Simulation summary

We ran PBE0-D3(BJ)//ωB97X-D3(BJ) on e + Zr(O)H2 → H + Zr(O)H+ + 2e (dissociative ionization, gas phase) (remark: not checked against measurements) and found that its minimum energy thermochemically required for the reaction at 0 K is 9.88 eV.

When the gas-phase dissociative ionization e⁻ + MoCl5(NH2) → MoCl5 + NH2⁺ + 2 e⁻ is calculated with PBE0-D3(BJ)//ωB97X-D3(BJ) (remark: not checked against measurements), the minimum energy thermochemically required for the reaction at 0 K is 12.47 eV.

When the gas-phase dissociative electron attachment e⁻ + CuCp(C2H4) → CuCp⁻ + C2H4 is calculated with ωB97M-V//ωB97X-D3(BJ) (remark: not checked against measurements; a structure keeps a stray imaginary mode), the minimum energy thermochemically required for the reaction at 0 K is 0.90 eV.

When the gas-phase dissociative ionization e⁻ + Ru(dmae) → Ru + dmae⁺ (rearranged) + 2 e⁻ (dmae: 2-dimethylaminoethoxo) is calculated with PBE0-D3(BJ)//ωB97X-D3(BJ) (remark: not checked against measurements; a ground state's spin is unsure; an atom's spin-orbit lowering may be too small), the minimum energy thermochemically required for the reaction at 0 K is 7.98 eV.